Calculated properties

formula	space group	case	functional	remark	result	experiment
defect chalcopyrite ZnAl2Se4	-	neutral Al-site vacancy (site 1 of 2), 35-site supercell	PBE0@PBE	doubtful	calculated widest gap near the Fermi level 1.920 eV	undoped ZnAl2Se4 (I-4): band gap = 3.68 eV (single crystal, 10 K, direct, from A exciton series limit, E||c, excitonic reflection spectra)
ordered Sn0.25Ge0.75C	Pm, No. 6	-	PBE	-	mean distance from Ge to its 3 nearest neighbours 2.050 Å; mean distance from Sn to its 3 nearest neighbours 2.156 Å	-
PdSb2	Pa-3	(001) surface, 9.7 Å film	rev-vdW-DF2	doubtful: it includes the strain energy of another functional's geometry	surface energy 0.83 J/m²	-
ordered ZrS0.5SeTe0.5	Pm, No. 6	-	PBE+D3(BJ)	-	lattice constant a 6.241 Å; lattice constant b 3.734 Å; lattice constant c 6.486 Å; density 5.493 g/cm³; mean distance to the nearest neighbour 2.651 Å; β of the conventional cell 90.64 °	-
sodium mercury oxide (Na2HgO2)	I4/mmm, No. 139	(100) facet, film 5.2 angstroms in thickness	MACE-MPA-0 (machine-learned potential)	-	surface energy 0.59 J/m²	-
Ge2InSbTe5	P3m1, No. 156	Te-site Bi (site 2 of 5), with 20% bismuth	SCAN	-	density of states within about 0.4 eV of the Fermi level 0.370 states/eV per atom	-
diamond cubic Si	Fd-3m	-	LDA	-	longitudinal speed of sound in a polycrystal 8.786 km/s; transverse speed of sound in a polycrystal 5.206 km/s; elastic Debye temperature 633.6 K	longitudinal speed of sound = 8600 m/s, or 8.6 km/s, transverse speed of sound = 5845 m/s (diamond, 298 K), Debye temperature = 658 K (diamond, below 4 K)
C54-TiSi2 (001) surface	-	film 4.3 angstroms in thickness	LDA	-	work function 4.17 eV	TiSi2 (Fddd): work function = 4.1 eV
alpha-quartz SiO2 (0001) surface	-	film 9.1 angstroms in thickness	WC	-	electron affinity 4.75 eV	SiO2 (amorphous): electron affinity = 0.9 eV (298 K)
barium lead tin oxide (BaPbSn2O6)	Amm2, No. 38	neutral O-site vacancy (2-fold site), pure-element reservoirs, 30-atom supercell	SevenNet-0+D3(BJ) (machine-learned potential)	-	defect formation energy 4.07 eV	-
ilmenite CdTiO3	R-3	(10-11) surface, 8.7 Å film	r2SCAN	-	surface energy 1.21 J/m²	-
hafnium tungsten carbide (Hf3W3C5)	Cm, No. 8	neutral W-on-Hf antisite defect (site 2 of 2), pure-element reservoirs, 33-atom supercell	PBEsol	-	defect formation energy 2.33 eV	-